DFT results

## layered hexagonal AlN alloyed with Be and Hf (16.7% and 16.7% of the cation sublattice, respectively), flat layers imposed, stress-free, one quasi-random Al32Be8Hf8N48 cell
r²SCAN results
remark: not checked against measurements
relative energy with respect to the wurtzite phase: 169.6 meV per formula unit

## rock salt GaN with Yb on 25% of the cation sites, stress-free, one quasi-random Ga36Yb12N48 cell
PBEsol results
remark: the same calculation in r2SCAN+rVV10 missed its lab check
relative energy with respect to the wurtzite phase: 488.2 meV per formula unit